gas-phase ion-pair formation e⁻ + Sn(acac) → Sn⁺ + acac⁻ + e⁻, acac: acetylacetonato
functional: B2GP-PLYP-D3(BJ)//ωB97X-D3(BJ)
remark: not checked against measurements
0 K thermochemical threshold energy: 7.97 eV

gas-phase dissociative ionization e⁻ + HNsBu2 → CH3CHNHCH(CH3)CH2CH3 + C2H5⁺ + 2 e⁻, parent molecule: di-sec-butylamine
functional: PBE0-D3(BJ)//ωB97X-D3(BJ)
0 K thermochemical threshold energy: 11.31 eV

dissociative electron ionisation of isolated Ni(NH₃) (products: Ni⁺, NH₃, 2 e⁻)
functional: CCSD(T)//ωB97X-D3(BJ)
remark: not checked against measurements; a ground state's spin is unsure
0 K thermochemical threshold energy: 8.39 eV

gas-phase DEA reaction ZrOCl + e⁻ → ZrCl + O⁻
functional: PBE0-D3(BJ)//ωB97X-D3(BJ)
remark: not checked against measurements; a ground state's spin is unsure
0 K thermochemical threshold energy: 6.27 eV

the gas-phase dissociative ionization e⁻ + GaF3(CO) → GaF3 + CO⁺ + 2 e⁻
functional: r2SCAN-D4//ωB97X-D3(BJ)
remark: not checked against measurements
0 K thermochemical threshold energy: 14.39 eV

gas-phase dissociative ionization e⁻ + RuCpCl → RuCp + Cl⁺ + 2 e⁻
functional: CCSD(T)//ωB97X-D3(BJ)
remark: not checked against measurements; some of this molecule's thresholds have a large triples correction
0 K thermochemical threshold energy: 17.97 eV

the gas-phase dissociative electron attachment e⁻ + WOF2 → WOF⁻ + F
functional: r2SCAN-D4//ωB97X-D3(BJ)
remark: not checked against measurements; a ground state's spin is unsure
0 K thermochemical threshold energy: 4.67 eV

the gas-phase ion-pair formation e⁻ + RhFCl2 → RhFCl⁺ + Cl⁻ + e⁻
functional: PBE0-D3(BJ)//ωB97X-D3(BJ)
remark: not checked against measurements; a ground state's spin is unsure
0 K thermochemical threshold energy: 9.04 eV

dissociative attachment process e + ZnFBr → Br + ZnF⁻ in the gas phase
functional: r2SCAN-D4//ωB97X-D3(BJ)
remark: not checked against measurements
0 K thermochemical threshold energy: 1.97 eV

the gas-phase dissociative electron attachment e⁻ + B(NCO)3 → B(NCO)2⁻ + NCO
functional: ωB97M-V//ωB97X-D3(BJ)
remark: not checked against measurements
0 K thermochemical threshold energy: 4.43 eV

gas-phase dissociative ionization e⁻ + Mo(O)EtCl → MoOCl + C2H5⁺ + 2 e⁻
functional: r2SCAN-D4//ωB97X-D3(BJ)
remark: not checked against measurements; a ground state's spin is unsure
0 K thermochemical threshold energy: 10.69 eV

gas-phase dissociative electron attachment e⁻ + Ta(NtBu)Br2 → TaBr2⁻ + NtBu
functional: B2GP-PLYP-D3(BJ)//ωB97X-D3(BJ)
remark: not checked against measurements; a ground state's spin is unsure
0 K thermochemical threshold energy: 4.84 eV

gas-phase fragmentation of AlH(NiPr₂) into separated NiPr₂⁺ (isomerized) and AlH⁻ ions by inelastic electron scattering
functional: B2GP-PLYP-D3(BJ)//ωB97X-D3(BJ)
remark: not checked against measurements
0 K thermochemical threshold energy: 7.43 eV

Cl-atom loss on electron ionization of gaseous AlCl₃(PH₃) (products: AlCl₂(PH₃)⁺ + Cl + 2 e⁻)
functional: CCSD(T)//ωB97X-D3(BJ)
remark: not checked against measurements
0 K thermochemical threshold energy: 11.46 eV

gas-phase dissociative electron attachment e⁻ + SiMe2F(NHSiMe3) → SiMeF(NHSiMe3) + CH3⁻
functional: PBE0-D3(BJ)//ωB97X-D3(BJ)
remark: not checked against measurements
0 K thermochemical threshold energy: 4.00 eV

the gas-phase dissociative ionization e⁻ + GaHF2 → GaF2⁺ + H + 2 e⁻
functional: B2GP-PLYP-D3(BJ)//ωB97X-D3(BJ)
remark: not checked against measurements
0 K thermochemical threshold energy: 12.57 eV